Compound	Case	Functional	Remark	Result
pristine NiO(100) surface	etch step HF(g) → HF (on 1 Ni) (HF splitting its H-F bond, starting over Ni and O), 1.38 nm² supercell	HSE06-D3(BJ)//r2SCAN+rVV10	not checked against measurements; no Hubbard U	E(lowest product found) − E(separated reactants) for the same dissociation (product bonding may differ from the equation) -0.65 eV
5-layer stack of GaSe in AbbA CaaC AbbA CaaC AbbA stacking	stacking listed bottom to top, anions in uppercase	optB86b-vdW	not checked against measurements	valence band edge referenced to the upper vacuum level -5.356 eV; CBM vs. vacuum (top surface) -4.315 eV
amorphous SiO2 film surface with an areal OH density of 4.1/nm²	reaction [C2H3O2]* + Mo(CO)6 → [C2H3O2]Mo(CO)5* + CO at a full inhibitor layer of acetic acid (bound by AcOH + OH* → C2H3O2* + H2O; 3.4 per nm²), surface cell area 1.45 nm², p = 10 Pa	transition-state theory on HSE06-D3(BJ)//r2SCAN+rVV10	not checked against measurements; one patch of a glass that a learned potential made; the slab has a lower form; with estimated vibrations	Ea,des of the gaseous product at 250 °C (Arrhenius) 0.13 eV; lg(k_des/s⁻¹) for gaseous product desorption, T = 250 °C 12.3
amorphous Si2N2O	reaction Si-N + H2 → Si-H + H-N of one molecule with one Si-N bond, at one 1.77 Å bond picked for a low transition state, with the attacked Si bonded to 4 N, and the leaving N to 3 Si at angles of 120° and 132° to the bond	PBE0-D3(BJ) on r2SCAN+rVV10 geometries	the same calculation in r2SCAN+rVV10 missed its lab check on reaction energies; a learned potential made the glass	ΔEr with respect to the isolated gas molecule and the empty glass host (exothermic if < 0) 0.18 eV
In-Ga-Zn oxide (amorphous, 3:1:1 metal atomic ratio)	O atom (bonded to 3 In and 1 Ga; 2.01 Å from the defect) at interstitial H (charge -1; as a hydroxyl; nearest metals Zn at 2.3 Å, Zn at 2.5 Å, In at 2.5 Å, In at 2.8 Å and Ga at 3.0 Å)	LAK on r2SCAN geometries	such values missed their lab check; a learned potential made the glass; metals trap two of the electrons, and in HSE06 such forms are almost never as stable as charge +1; includes a lasting rearrangement of the glass	C_Q(¹⁷O) 1.41 MHz
HfO2 in the polar orthorhombic Pca2_1 structure doped with Sn at 6.25% of cation sites and containing uncompensated O vacancies at 3.12% of O sites	0 GPa, Hf30Sn2O62 quasirandom supercell, single configuration	DFT-HSE06	not checked against measurements	unit-cell parameter a 5.268 Å; b-axis lattice parameter 5.022 Å; c-axis lattice parameter 5.081 Å
the reaction Sc(CH3)I2* → ScI2* + CH3* on Al/Sc-terminated Al3Sc(111)	-	harmonic transition-state theory on rev-vdW-DF2	this method missed its lab check on barriers	200 °C forward rate constant, log10(k/s⁻¹) 6.6; 300 °C forward rate constant, log10(k/s⁻¹) 7.7; 400 °C forward rate constant, log10(k/s⁻¹) 8.5; lg(k_rev/s⁻¹) at 300 °C, site-normalised, unit coverages 9.8
P21/c HfO2 co-doped with 3.12% Al and 3.12% Sc on the cation sublattice, charge-compensated by vacancies on 1.56% of O sites	0 GPa, Hf30AlScO63 quasirandom supercell, single configuration	DFT-PBEsol	not checked against measurements	smallest pseudocubic lattice constant 5.099 Å; intermediate axis length of the pseudocubic unit cell 5.160 Å; largest pseudocubic lattice parameter 5.257 Å